Simulation summary

r²SCAN run on GdAgSi [No. 189] finished: ⟨V_Bader⟩(Gd) = 17.9 Å³, ⟨V_Bader⟩(Ag) = 20.7 Å³, ⟨V_Bader⟩(Si) = 22.7 Å³
r²SCAN run on Co2RhIr3 [No. 166] finished: ⟨V_Bader⟩(Co) = 10.3 Å³, ⟨V_Bader⟩(Rh) = 13.3 Å³, ⟨V_Bader⟩(Ir) = 15.2 Å³
r2SCAN+rVV10 run on RbTlCdCl6 [No. 149] finished: ⟨V_Bader⟩(Rb) = 29.0 Å³, ⟨V_Bader⟩(Tl) = 17.7 Å³, ⟨V_Bader⟩(Cd) = 15.8 Å³, ⟨V_Bader⟩(Cl) = 33.5 Å³
r²SCAN run on La3PdPt2 [No. 167] finished: ⟨V_Bader⟩(La) = 23.8 Å³, ⟨V_Bader⟩(Pd) = 27.5 Å³, ⟨V_Bader⟩(Pt) = 30.9 Å³
r2SCAN+U run on ZnMnGe2O6 [No. 15] finished: ⟨V_Bader⟩(Zn) = 10.9 Å³, ⟨V_Bader⟩(Mn) = 10.1 Å³, ⟨V_Bader⟩(Ge) = 7.8 Å³, ⟨V_Bader⟩(O) = 14.4 Å³
r²SCAN run on LiV3Co4Sb4 [No. 121] finished: ⟨V_Bader⟩(Li) = 3.2 Å³, ⟨V_Bader⟩(V) = 11.1 Å³, ⟨V_Bader⟩(Co) = 14.9 Å³, ⟨V_Bader⟩(Sb) = 23.7 Å³
r²SCAN run on Au6Zn2In [No. 12] finished: ⟨V_Bader⟩(Au) = 21.7 Å³, ⟨V_Bader⟩(Zn) = 12.2 Å³, ⟨V_Bader⟩(In) = 17.5 Å³
r2SCAN+rVV10 run on C10H12CdN2O8S2 [P21/c] finished: ⟨V_Bader⟩(N) = 14.4 Å³, ⟨V_Bader⟩(H) = 4.4 Å³, ⟨V_Bader⟩(Cd) = 14.9 Å³, ⟨V_Bader⟩(C) = 10.3 Å³, ⟨V_Bader⟩(O) = 17.3 Å³, ⟨V_Bader⟩(S) = 5.1 Å³